Simulation summary

Ge5Si9 (space group R3m), -1.5% uniaxial strain along [0001] | DFT (PBE) | hole mass (harmonic mean over directions): 0.171 m_e | energy relative to the unstrained cell: 2.519 meV/atom | uniaxial stress, positive in tension: -2.461 GPa
Sc5InN6 (space group Cmmm) | optB88-vdW (remark: doubtful) | hole mass (harmonic mean over directions): 0.516 m_e
GaInO3 (space group R-3), -0.8% biaxial strain in the (0001) plane | PBE+D3(BJ) | hole mass (harmonic mean over directions): 1.615 m_e
Al6GaN7 (space group R3m) | r²SCAN+D3(BJ) | hole mass (harmonic mean over directions): 0.730 m_e
ordered Ga0.5Al1.5O3 (space group R3), +3% uniaxial strain along [0001] | DFT (PBEsol) (remark: doubtful) | hole mass (harmonic mean over directions): 1.757 m_e
GaB2P3 (space group P3m1) | DFT (r2SCAN) (remark: doubtful: the gap is so narrow that the bands may be inverted) | hole mass (harmonic mean over directions): 0.284 m_e
Mg3Cd3Zn2S8 (space group C2/m), at 3 GPa | DFT (PBE) | hole mass (harmonic mean over directions): 0.535 m_e
rock-salt zinc oxide (space group Fm-3m), -1.6% biaxial strain in the (001) plane | WC (remark: doubtful) | hole mass (harmonic mean over directions): 0.745 m_e [experimental value: unstrained ZnO (wurtzite, P63mc): hole mass 0.59 m_e]
Al2BN3 (space group P63mc), at 8 GPa | GLLB-SC | hole mass (harmonic mean over directions): 0.865 m_e
ordered Sn0.5Si0.5O2 (space group P63mc) | DFT (PBE) (remark: doubtful) | hole mass (harmonic mean over directions): 2.788 m_e
defect chalcopyrite mercury gallium selenide | PBE+U | hole mass (harmonic mean over directions): 0.247 m_e
Cd2ZnCl6 (space group P-3m1), +4.5% uniaxial strain along [11-20], other dimensions held | PBE+D3(BJ) (remark: doubtful) | hole mass (harmonic mean over directions): 1.570 m_e
ordered InSe0.5S0.5, 2D form | DFT (PBEsol) (remark: doubtful) | hole mass (harmonic mean over directions): 4.008 m_e
HAlO2 (space group Pa-3), +2.4% uniaxial strain along [001], other dimensions held | DFT (PBEsol) | hole mass (harmonic mean over directions): 1.067 m_e | energy relative to the unstrained cell: 5.061 meV/atom | uniaxial stress, positive in tension: 9.632 GPa
ordered Ba0.5Sr0.5MnO3 (space group P-6m2) | DFT (r2SCAN) (remark: not the ground state; doubtful) | hole mass (harmonic mean over directions): 3.117 m_e
ordered Sr0.5Ca0.5TiO3 (space group P4/mmm) | LDA+U (remark: doubtful) | hole mass (harmonic mean over directions): 1.118 m_e